Computed values

Pca2₁ Hf0.5Zr0.5O2 with Sr on 6.25% and Ta on 12.5% of the cation sites, fully relaxed Hf13Zr13Ta4Sr2O64 supercell, one special quasi-random structure by r2SCAN (remark: not checked against measurements) -> cell parameter a 5.285 angstrom, lattice parameter b 5.063 angstrom, c lattice parameter 5.118 angstrom
perovskite BaTiO3 with 2 Sr for Ba and 2 Zr for Ti in 8 formula units, one quasi-random cell, stress-free, space group Cm, pseudocubic axes a ≤ b ≤ c by PBEsol (remark: not checked against measurements) -> lattice parameter along the a axis 4.001 angstrom, b 4.001 angstrom, unit cell parameter c 4.087 angstrom, volume per f.u. 65.43 Å3, mean octahedron–anion–octahedron bond angle 172.5 degrees, max(abs(α − 90°), abs(β − 90°), abs(γ − 90°)) 0.2 degrees
layered hexagonal (held flat) AlN with Ca on 4.17% of the cation sites and Ge on 4.17% of the cation sites, stress-free, one quasi-random Al44Ca2Ge2N48 cell by LDA (remark: not checked against measurements) -> cell parameter a 3.304 angstrom, c lattice parameter 4.150 angstrom
In-doped wurtzite ZnO with In on 8.33% of cation sites and charge-compensating vacancies on 4.17% of cation sites, fully relaxed Zn42In4O48 supercell, one special quasi-random structure by LDA (remark: not checked against measurements) -> cell parameter a 3.228 angstrom, c lattice parameter 5.129 angstrom
AlN, layered hexagonal, buckling suppressed by constraint, cation-site dopants Zn (16.7%) and Zr (16.7%), Al32Zn8Zr8N48 SQS supercell, one configuration, coherent with wurtzite (0001) at -1% biaxial strain by PBEsol (remark: not checked against measurements) -> cell parameter a 3.193 angstrom, c lattice parameter 4.691 angstrom
AlN, layered hexagonal, buckling suppressed by constraint, cation-site dopants Ca (16.7%) and Si (16.7%), Al32Ca8Si8N48 SQS supercell, one configuration, coherent with wurtzite (0001) at -2% biaxial strain by LDA (remark: not checked against measurements) -> cell parameter a 3.099 angstrom, c lattice parameter 5.063 angstrom
superlattice of alternating rutile TiO2 and SnO2 layers in the (101) orientation, unstressed stack of alternating 1- and 3-cation-plane slabs, Pc space group, ideal rutile coordinate system by r²SCAN+rVV10 (remark: not checked against measurements) -> lattice parameter along the a axis 4.704 angstrom, b 4.714 angstrom, unit cell parameter c 3.147 angstrom, volume per f.u. 34.88 Å3, max(abs(α − 90°), abs(β − 90°), abs(γ − 90°)) 0.1 degrees
NiSi2 in Fm-3m, fluorite-type structure by RPBE -> unit-cell edge length a 5.475 angstrom; vs experimental value: a = 5.393 Å (CaF2 type)
layered hexagonal (held flat) GaN with Sr on 16.7% of the cation sites and Ge on 16.7% of the cation sites, stress-free, one quasi-random Ga32Sr8Ge8N48 cell by r²SCAN+rVV10 (remark: not checked against measurements) -> cell parameter a 3.457 angstrom, c lattice parameter 4.883 angstrom
rock-salt AlN co-doped with 2.08 at.% Li and 4.17 at.% Hf (cation basis), fully relaxed Al45Hf2LiN48 supercell, one special quasi-random structure by LDA (remark: not checked against measurements) -> cell parameter a 4.045 angstrom
cubic zinc-blende Al0.75Sc0.25N with 8.33% of the cations substituted by Ca and 8.33% by Hf, fully relaxed Al28Sc12Hf4Ca4N48 supercell, one special quasi-random structure by r2SCAN (remark: not checked against measurements) -> cell parameter a 4.614 angstrom
Al0.67Sc0.33N, layered hexagonal, buckling suppressed by constraint, cation-site dopants Ca (4.17%) and Hf (4.17%), fully relaxed Al28Sc16Hf2Ca2N48 supercell, one special quasi-random structure by PBEsol (remark: not checked against measurements) -> cell parameter a 3.484 angstrom, c lattice parameter 4.317 angstrom